DFT results

The (123) surface plane of Ru5PtGa6 (Immm, orthorhombic) was studied in RPBE, where its workfunction equals 4.6 eV.